Computed values

| Compound | Space group | Method | Electronic permittivity | Refractive index | Birefringence | Reflectance below the gap | Electronic polarisability [Å³ per formula unit] | measured |
|---|---|---|---|---|---|---|---|---|
| rock-salt PbTe | Fm-3m | HSE06 | 22.1 | 4.71 | 0.000 | 0.422 | 14.3 | electronic permittivity = 31.8, refractive index = 5.76 (at 8266 nm) |
| MgTe2O5 | Pbcn | HSE06 | 3.95 | 1.99 | 0.116 | 0.109 | 13.8 | - |
| Mg<sub>2</sub>TaN<sub>3</sub> | Cmc2<sub>1</sub> | HSE06 | 4.73 | 2.18 | 0.073 | 0.137 | 10.5 | - |
| GaSiPS | P3m1 | HSE06 | 6.86 | 2.62 | 0.489 | 0.200 | 13.4 | - |